First-principles data

1. Ag₃MgSc₂ [P4/mmm, #123]: DFT (r2SCAN) mean Sc Bader volume 12.0 Å^3, mean Mg Bader volume 6.7 Å^3, mean Ag Bader volume 28.5 Å^3
2. Mg₂K₂Se₂S [C2/m, #12]: r²SCAN+rVV10 effective mass of holes in the b direction 0.78 m0, hole effective mass at 6° from the a* axis 7.0 m0, effective mass of holes at 6° to the c-axis 16 m0
3. inverse Heusler GaRhMn₂ [F4̄3m, #216]: DFT (r2SCAN) formation energy -0.4 eV per atom
4. Zr₅SrN₇ [Cmcm, #63]: DFT (r2SCAN) (remark: metallic, and in good metals electrons carry most of the heat) B/G 1.71, longitudinal wave speed cL 7.49 km/s, transverse wave speed cT 4.29 km/s, average speed of sound 4.77 km/s, Debye temperature TD 600 K, lower limit of lattice thermal conductivity 1.6 W/(m K)
5. VNaTeO₆ [P3̄1c, #163]: hybrid DFT (HSE06) calculated direct gap Eg^dir 3.13 eV, calculated electronic band gap Eg with SOC included 2.99 eV, calculated min. direct gap (incl. SOC) 3.13 eV
6. Rh₆MoMg [P4/mmm, #123]: DFT (r2SCAN) abs. cross section per particle volume (small sphere in water, 400–700 nm) 6.8 μm²/μm³, abs. cross section per particle volume (small sphere in water, 700–1350 nm) 2.2 μm²/μm³
7. UY₂Cs₂Se₆ [C2/m, #12]: r²SCAN+rVV10 formation energy -1.9 eV per atom
8. SnMnPb₂Br₈ [P2/m, #10]: hybrid DFT (HSE06) calculated energy gap 3.0 eV